DFT results

| crystal | space group | case | theory | remark | result |
|---|---|---|---|---|---|
| CaRuPb2O6 | #148 | +1.5% [1-100] uniaxial strain | PBEsol | - | average DOS within approximately ±0.2 eV of the Fermi level 0.377 states/eV per atom; spin polarization near the Fermi level 24.43 %; max. atomic spin moment m_s 0.843 μB; E_strained − E_unstrained 1.031 meV atom⁻¹; uniaxial normal stress (compression negative) 1.610 GPa |
| CsRbBrI | #123 | - | PET-OMAD-S (machine-learned potential) | without LO-TO splitting | highest phonon wavenumber at q = 0 (without LO–TO splitting) 82 cm-1 |
| Sc5Sb4Te | I4/m | - | PBEsol | - | cell volume per atom 24.4 A^3/atom |
| LiAgCrO4 | #82 | +3.6% [001] uniaxial strain, lateral dimensions fixed | PBEsol | - | absorption edge at α = 10 μm⁻¹ 1.882 eV; reflectance at 589 nm 30.39 %; index of refraction at 589 nm 3.090; k at 589 nm 1.014; index of refraction at 193 nm 1.795; k at 193 nm 0.939 |
| Pt2NiSi2 | #156 | - | r2SCAN | - | a 3.804 Å; mass per unit volume 10.81 g/cm3; mean NN distance 2.409 Å |
| C10H6Cl2AuI4N2 | #2 | - | vdW-DF3-opt1 | - | average DOS within approximately ±0.4 eV of the Fermi level 0.112 states/eV per atom |
| ordered Sc0.6Ga0.4N | #119 | - | B3PW91 | - | calculated lowest direct band-gap energy E_dir 3.621 eV |
| Pd4Pt3 | #44 | - | PET-OMat-S (machine-learned potential) | - | bulk elastic modulus 197 GPa |